Computed values

| formula | space group | case | theory | remark | result |
|---|---|---|---|---|---|
| anatase TiO2(101) after fluorination to 10.3 F nm⁻² | - | reaction Ti* + F* + Ga(NMe2)3(g) → Ti(NMe2)* + GaF(NMe2)2(g) at a top Ti atom (originally bonded to 4 O and 2 F), in-plane supercell area: 1.16 nm2 | HSE06-D3(BJ)//r2SCAN+rVV10 | not checked against measurements | ligand-uptake reaction energy -0.45 eV |
| aluminium nitride | - | zirconium-yttrium pair (Zr(Al)–Y(Al)), charge -1, spin 1, about Cs symmetry, nucleus: Al with 4 N at 1.83 to 1.90 Å, 3.2 Å from the atom with the most spin, mean of 2 alike | DD-PBE0 on HSE06 geometries | sensitive to the k-mesh; the isotropic part lacks core polarization | isotropic hyperfine parameter a for ²⁷Al 13.4 MHz; b(²⁷Al) = (A_∥ − A_iso)/2 0.85 MHz |
| clean Rh(100) surface after uptake of 13.9 H atoms/nm² | - | in-plane supercell area: 1.15 nm2 | RPBE//r2SCAN+rVV10 | r2SCAN+rVV10 missed its lab check on level shifts; r2SCAN+rVV10's magnetism here may be an artefact | φ 5.53 eV; ΔΦ relative to the unmodified surface 0.60 eV |
| free-standing (111) slab of nonpolar orthorhombic (Pbcn) Hf0.5Zr0.5O2 with 5 cation layers | - | orientation given for a 4.9 Å × 5.7 Å × 5.2 Å cell, alternating hafnium and zirconium planes, biaxial strain ε = -1.5%, bare surfaces | r2SCAN+rVV10 | this method missed its lab check; it may have no barrier to the lower form; only metastable | deviation of the cation interplanar spacing d_1,2 from its bulk value (planes indexed from the surface with positive polarization charge) -6.8 %; deviation of the cation interplanar spacing d_2,3 from its bulk value (planes indexed from the surface with positive polarization charge) -5.3 %; deviation of the cation interplanar spacing d_3,4 from its bulk value (planes indexed from the surface with positive polarization charge) -2.8 %; deviation of the cation interplanar spacing d_4,5 from its bulk value (planes indexed from the surface with positive polarization charge) 1.9 % |
| c-boron nitride | - | zinc substituting for boron, charge +1, spin 1, about C3v symmetry, nucleus: N with 4 B at 1.55 to 1.57 Å, 2.38 Å from the atom with the most spin, mean of 3 alike | DD-PBE0 on HSE06 geometries | - | isotropic hyperfine parameter A_iso of ¹⁴N 1.38 MHz; nitrogen-14 anisotropic hyperfine parameter (A∥ − a)/2 1.26 MHz; quadrupolar coupling constant C_Q for nitrogen-14 0.33 MHz; spin density integrated over the atom's Voronoi cell 0.039 electrons |
| single Ir interstitial in amorphous SiO2 containing one OH group for every six Si atoms | - | ground-state site in each structural model, averaged over models | r²SCAN | not checked against measurements; the glass is a bond-switching model; inside a band | triple donor level (2+/3+) above E_v -0.47 eV |
| gaseous Ni(OH)(hfac) | - | name: (hexafluoroacetylacetonato)(hydroxo)nickel | ωB97X-D3(BJ) | - | ZPVE 2.214 eV |
| alpha-quartz SiO2 | P3221 | C on Si's site next to F on O's site, net spin 1 μB at charge 0 and 0 μB at charge -1, in a metastable form at charge -1 | r²SCAN | it has rearranged away from the named sites; such values missed their lab check | spectral width of the emission at T = 0 K (h⁺ capture, initial q = -1) 0.81 eV |
| 2H-WSe2 (P63/mmc) with F on 1% of the Se sites (3.2×10²⁰ cm⁻³) | - | bulk layered crystal, periodic array of neutral dopants, at the undoped r2SCAN+rVV10 lattice, site symmetry m | r2SCAN+rVV10 | not checked against measurements; another form is close in energy, and other methods may prefer it | direction-averaged linear strain of the lattice at zero stress -0.053 %; strain along the c axis if the cell were allowed to relax 0.008 %; basal-plane strain upon cell relaxation -0.084 %; linear lattice strain per unit dopant concentration -1.65 Å^3; calculated bandgap shift caused solely by the dopants' lattice strain 0.001 eV |
| V_O–N complex near the a-HfO2/a-SiO2 interface | - | 5.5 Å deep in a-HfO2, measured from interface 1 | HSE | one site in one model | total spin moment in charge state +1 0.00 μB; distance from the N atom to its nearest bonded neighbor, O, in the +1 charge state 1.521 angstrom; IAO partial charge on N (charge state +1) -0.55 e |
| the reaction Si2H6* → SiH3SiH2* + H* on Mo(321) precovered with 5.4 Si per nm² | - | 1.11 nm² cell | RPBE//rev-vdW-DF2 | - | E_a,app (from the gas-phase reactant) -1.64 eV |
| amorphous phase of In-Ga-Zn-O with 2:1:2 cation stoichiometry | - | In atom (bonded to 4 O and 1 H; to 5 O without the defect; 1.82 Å from the defect) at an O vacancy with one H 2.2 Å away (charge -1; as H on metal; the missing O was bonded to 2 In and 1 Zn; the metals nearest to the vacant site are Zn at 1.7 Å, In at 2.0 Å, In at 2.4 Å, Zn at 2.9 Å and Ga at 3.5 Å) | r²SCAN | not checked against measurements; a learned potential made the glass; metals trap two of the electrons, and in HSE06 such forms are almost never as stable as charge +1; without the cell's charged background, about 0.2 eV higher per unit of positive charge; with the core hole its sign may differ | initial-state contribution to the In 1s binding energy shift from the average over In atoms in the defect-free film 0.29 eV; initial-state indium 1s core-electron binding energy minus that of the same atom without the defect 1.01 eV |